Computed values

In4NAs3 (space group R3m), (11-20) surface, 8.1 Å film; DFT (LDA); ionization energy: 5.3 eV
thortveitite-type In2Si2O7, (110) surface, 5.1 Å film; DFT (LDA); ionization energy: 7.6 eV
CdZnS2 (space group P3m1), (11-20) surface, 3.9 Å film; PBE+D3; ionization energy: 6.1 eV
antifluorite K2S, (111) surface, 4.2 Å film; HSE06@PBE; ionization energy: 3.8 eV
4H-SnS2 (space group P6_3mc), sheet, 1 layer; PBE+D3(BJ); ionization energy: 6.7 eV [observed: SnS2 (P-3m1): ionisation energy 6.44 eV (single crystal, 300 K, slight surface contamination, possible band bending, XPS)]
CrOCl (space group Pmmn), sheet, 2 layers; rev-vdW-DF2; ionization energy: 5.8 eV
SiO2 (space group Cc), (010) surface, 13.2 Å film; DFT-PBE; ionization energy: 6.6 eV [observed: SiO2 (amorphous): ionisation energy 9.4 eV]
SnSSe (space group P3m1), sheet, 4 layers; PBE+D3 (remark: doubtful); ionization energy: 6.5 eV
β-Ge3N4, (0001) surface, 6.2 Å film; DFT-PBEsol; ionization energy: 6.0 eV
In5GaTe5Se, sheet; PBE0@PBE; ionization energy: 6.2 eV
ZrO2 (space group P4_2/nmc), (100) surface, 8.9 Å film; DFT (LDA); ionization energy: 5.4 eV
Al4GeO8 (space group C2/m), (001) surface, 7.6 Å film; DFT-PBE; ionization energy: 6.6 eV
In3PAsSb (space group Imm2), (010) surface, 8.7 Å film; DFT-PBEsol; ionization energy: 4.7 eV
InSbTe3 (space group R3m), sheet, 1 layer; optB88-vdW (remark: doubtful); ionization energy: 5.0 eV
epsilon-InSe, sheet, 2 layers; DFT-r2SCAN; ionization energy: 5.9 eV
ordered In0.5Al0.5P (space group R3m), (11-20) surface, 9.9 Å film; DFT (LDA); ionization energy: 5.6 eV
SnGeH, sheet, with F for the outermost H; DFT (LDA); ionization energy: 7.2 eV
Sn4SSe7, sheet; DFT-r2SCAN (remark: doubtful); ionization energy: 6.4 eV
GaAlO3 (space group R-3), (0001) surface, 8.9 Å film; HSE06@PBE; ionization energy: 7.9 eV
corundum-type In2O3 (space group R-3c), (0001) surface, 9.7 Å film; r2SCAN+D4; ionization energy: 6.8 eV [observed: In2O3 (Ia-3): ionisation energy 8.15 eV]
SnGeO4, (001) film, about 8 Å thick ({101} on the underlying tetragonal axes), with S for the outermost O; DFT-HSE06; ionization energy: 6.9 eV
BiSbSe3 (space group R3m), sheet, 2 layers; DFT-r2SCAN (remark: doubtful); ionization energy: 5.5 eV
Si3C (space group R3m), (11-20) surface, 3.4 Å film; DFT-PBE; ionization energy: 5.0 eV
CsTlClI (space group P4mm), (110) surface, 10.5 Å film; DFT-PBE; ionization energy: 5.0 eV
wurtzite GaN (space group P6_3mc), (10-10) surface, 5.5 Å film; DFT-PBEsol; ionization energy: 5.8 eV [observed: GaN (P63mc): ionisation energy 7.5 eV (p-type; sum of electron affinity and band gap)]
K2PtC2 (space group P-3m1), (11-20) surface, 5.1 Å film; DFT (LDA); ionization energy: 1.3 eV
BaZnOS (space group Cmcm), (100) surface, 7.8 Å film; HSEsol; ionization energy: 5.3 eV
SnPt2Se6 (space group C2/m), sheet, 2 layers; DFT (LDA); ionization energy: 5.3 eV
rock-salt AgCl, (001) surface, 11.1 Å film; DFT-PBEsol; ionization energy: 5.6 eV [observed: AgCl (Fm-3m): ionisation energy 7.55 eV (UPS)]
ordered In0.5Ga0.5Se0.5Te0.5 (space group Cm), sheet, 2 layers; HSE06@PBE; ionization energy: 5.5 eV
ordered Cd0.5Hg0.5Se0.5Te0.5 (space group P3m1), (11-20) surface, 4.6 Å film; DFT-PBE; ionization energy: 5.5 eV
Ge2PBr (space group Pmn21), sheet, 1 layer; DFT (LDA); ionization energy: 5.7 eV